Simulation summary

α-quartz SiO2(0001), geminal silanol density 9.7 nm⁻², band of the O-H stretch of hydrogen-bonded OH bonded to Si (the lower in wavenumber of 2 such; 4 modes per cell) at the reacting site before the step O-H* + HfCl4 → O-HfCl3* + HCl, simulation cell of 1.4 nm² by r2SCAN+rVV10 (remark: such values missed their lab check in r2SCAN+rVV10; rough for a hydrogen-bonded group) => anharmonic wavenumber (Morse estimate) 3171 cm-1